First-principles data

With HSE06, we obtain for Al incorporated on the Hf sublattice complexed with an interstitial Li atom (Al_Hf–Liᵢ) in monoclinic HfO₂ [No. 14] (charge +1, spin 1/2, about C1 symmetry, nucleus: Hf with 7 O at 2.05 to 2.23 Å, 2.2 Å from the atom with the most spin) (remark: the isotropic part lacks core polarization) an isotropic ¹⁷⁷Hf hyperfine coupling a of -23.7 MHz and an axial ¹⁷⁷Hf hyperfine coupling b (A∥ = a + 2b) of 0.88 MHz.